Formula  Space group  Method  Real part of the dielectric function at 633 nm  Imaginary dielectric function ε2(633 nm)
SrCu3Ru4O12  Im-3  DFT-r2SCAN  4.3  6.0
AlGaMg  Pnma, orthorhombic  DFT-r2SCAN  0.48  48
Sr2SnSi2  Cmmm  DFT-r2SCAN  -0.88  13
AlZn17Sc  R3m, rhombohedral  DFT-r2SCAN  -11  37
In2Au2Mg5  Cmce, orthorhombic  DFT-r2SCAN  -26  18
TiPdPtZn  I-4m2  DFT-r2SCAN  8.3  26
Sc6SiAs2S3  C2/m, monoclinic  DFT-r2SCAN  6.0  10
ZrGa2  I41/amd  DFT-r2SCAN  5.4  22
La10Ge4N3  I4/mmm  DFT-r2SCAN  5.3  15
Al3Zn6Ag  P-3m1, trigonal  DFT-r2SCAN  -38  27
Zn5Pt3  Cmmm, orthorhombic  DFT-r2SCAN  -7.9  14
Al6WHf  P4/mmm, tetragonal  DFT-r2SCAN  12  25